compound & space group & theory & formation enthalpy [eV per atom] \\
\hline
Hg$_{2}$Pd$_{5}$Sb & P4/mmm & r2SCAN meta-GGA & -0.28 \\